| formula | symmetry | method | reflectance (450 nm) [%] | reflectance (550 nm) [%] | reflectance (633 nm) [%] | reflectance (650 nm) [%] |
|---|---|---|---|---|---|---|
| SnGa₄Pd₃Ca₂ | P4̄m2, tetragonal | r2SCAN meta-GGA | 49 | 56 | 68 | 69 |
| MgPt4Cu3 | Pmma | r2SCAN meta-GGA | 57 | 59 | 62 | 63 |
| TaAu5 | C2/m | r2SCAN meta-GGA | 47 | 55 | 59 | 60 |
| RuTiSr₂O₆ | P4/mmm, tetragonal | r2SCAN meta-GGA | 22 | 22 | 20 | 19 |
| SnAlSc₂C | P4/mmm, tetragonal | r2SCAN meta-GGA | 47 | 48 | 53 | 53 |
| Gd₄C₂Br₃ | Pnma, orthorhombic | r2SCAN meta-GGA | 23 | 22 | 24 | 24 |
| Sc2Zn6Si3 | P-62m | r2SCAN meta-GGA | 57 | 60 | 56 | 56 |
| Au₅Sc | Cmmm, orthorhombic | r2SCAN meta-GGA | 42 | 47 | 59 | 61 |
| Yb₃Ge₈ | P1̄, triclinic | r2SCAN meta-GGA | 51 | 49 | 49 | 49 |
| CuPt₆Y | P4/mmm, tetragonal | r2SCAN meta-GGA | 61 | 58 | 58 | 58 |
| SnTe₂ | I4/mmm, tetragonal | r2SCAN+rVV10 | 63 | 63 | 59 | 57 |
| Hf2SbAs | R3m | r2SCAN meta-GGA | 50 | 50 | 49 | 49 |
| IrY₂Si₂ | P4/mbm, tetragonal | r2SCAN meta-GGA | 47 | 42 | 42 | 42 |
| ScTiNiCu | F-43m | r2SCAN meta-GGA | 41 | 33 | 49 | 50 |
| RhYBN | P4/nmm, tetragonal | r2SCAN meta-GGA | 32 | 42 | 42 | 41 |
| Sn₄Ni₄Ca₃ | I4̄3m, cubic | r2SCAN meta-GGA | 48 | 46 | 50 | 52 |